Computed values

Within HSE06, a Si vacancy near the SiO₂/relaxed Si₀.₂₅Ge₀.₇₅(001) interface (2.4 Å from interface 1 on the Si₀.₂₅Ge₀.₇₅ side, at a site with 2 Ge and 2 Si nearest neighbours) (remark: one site in one model; the defect moves or rebonds away from this site; includes a wider rearrangement of the stack; its rebonding leaves an atom further out short of a bond; not converged with the cell's size; this method missed its lab check; includes rebonding) is found to have a vertical charge transition level above the Si₀.₂₅Ge₀.₇₅ VBM (charge -3 → -2) of 0.58 eV and a mass-weighted displacement ΔQ between charge states -2 and -3 of 30.8 amu^½ Å.